DFT results

| Compound | Space group | Method | Heat of formation [eV/atom] |
|---|---|---|---|
| Hf2SnO6 | P-3m1, no. 164 | SevenNet-0 (machine-learned potential) | -2.82 |
| Sc3InN4 | Pm-3m | DFT (LDA) | -1.69 |